Calculated properties

* In2BP3 (space group I-4m2), -1.5% biaxial strain in the (001) plane: DFT-r2SCAN energy relative to the unstrained cell 3.998 meV/atom, mean in-plane stress, positive in tension -2.089 GPa
* Ga4Se3S5 (space group P1), +2.4% biaxial strain in the (001) plane: PET-OMat-S (machine-learned potential) energy relative to the unstrained cell 3.887 meV/atom, mean in-plane stress, positive in tension 0.744 GPa
* BaTiNb2O8 (space group P-3m1), -3% uniaxial strain along [11-20]: DFT-r2SCAN energy relative to the unstrained cell 4.210 meV/atom, uniaxial stress, positive in tension -2.605 GPa
* Sr2HfO4 (space group Pbam), +1.5% biaxial strain in the (001) plane: r2SCAN+D3(BJ)-ATM energy relative to the unstrained cell 5.183 meV/atom, mean in-plane stress, positive in tension 3.682 GPa
* Rb2HgO2 (space group I4/mmm), -2% biaxial strain in the (110) plane: DFT-PBEsol energy relative to the unstrained cell 5.191 meV/atom, mean in-plane stress, positive in tension -1.697 GPa
* LaYTl2S4 (space group P2/m), +1.6% biaxial strain in the (001) plane: DFT-r2SCAN energy relative to the unstrained cell 3.839 meV/atom, mean in-plane stress, positive in tension 1.360 GPa
* Ga2SiTe (space group I-42d), +2% uniaxial strain along [001], other dimensions held: DFT-PBEsol energy relative to the unstrained cell 2.781 meV/atom, uniaxial stress, positive in tension 1.732 GPa
* trilithium niobate (space group I4/mmm), +0.75% biaxial strain in the (110) plane: TM energy relative to the unstrained cell 0.596 meV/atom, mean in-plane stress, positive in tension 1.971 GPa
* LaFBr2 (space group P6_3/mmc), -0.75% uniaxial strain along [11-20]: PBEsol+D3(BJ) (remark: doubtful: it relaxed to a cell whose proportions differ from the given one's by over 8%) energy relative to the unstrained cell 0.341 meV/atom, uniaxial stress, positive in tension -0.602 GPa
* Pb3SnSe3Te (space group R3m), -3% biaxial strain in the (0001) plane: PET-OMat-S (machine-learned potential) (remark: doubtful: the cell's symmetry or starting geometry may have kept it from a lower structure) energy relative to the unstrained cell 9.645 meV/atom, mean in-plane stress, positive in tension -1.707 GPa
* KTl2TaO4 (space group Cm), -0.5% biaxial strain in the (001) plane: DFT-PBEsol energy relative to the unstrained cell 0.167 meV/atom, mean in-plane stress, positive in tension -0.258 GPa
* MgCdSnS3 (space group P3m1), -0.5% biaxial strain in the (11-20) plane: PET-OMat-S (machine-learned potential) energy relative to the unstrained cell 0.420 meV/atom, mean in-plane stress, positive in tension -0.598 GPa
* Ba2LaTaO6 (space group R-3), +2.4% uniaxial strain along [1-100]: MACE-MPA-0 (machine-learned potential) (remark: doubtful: the cells may differ in a second way, such as a distortion that only some of them made, so their differences needn't come from the stated change) energy relative to the unstrained cell 2.441 meV/atom, uniaxial stress, positive in tension 2.824 GPa
* cinnabar-type mercury(II) selenide, +3% biaxial strain in the (11-20) plane: rVV10 energy relative to the unstrained cell 7.390 meV/atom, mean in-plane stress, positive in tension 1.343 GPa
* Ti10CdIn (space group C2/m), -1% uniaxial strain along [100]: PET-OMAD-S (machine-learned potential) (remark: doubtful: it relaxed to a cell whose proportions differ from the given one's by over 8%) energy relative to the unstrained cell 0.125 meV/atom, uniaxial stress, positive in tension -0.309 GPa
* Sc2GaN3 (space group I4/mmm), +1% biaxial strain in the (001) plane: PET-OMAD-S (machine-learned potential) energy relative to the unstrained cell 2.265 meV/atom, mean in-plane stress, positive in tension 3.289 GPa